GGA-PBEsol predicts that Ga2Al2Sb3As (P3m1) (remark: doubtful: the cell and its end members may not have kept one structure) has an energy of mixing ΔE_mix (reference states: GaAlSb2 and GaAlAs2, both in space group P3m1) of 16.58 meV atom⁻¹.